Calculated properties

Si(BO3)Cl (space group P2_1, No. 4) / r²SCAN+rVV10 / magnetic moment 0.00 μB per atom
Ag2SiSe3 (space group Cmc2_1, No. 36) / r²SCAN+rVV10 / magnetic moment 0.00 μB per atom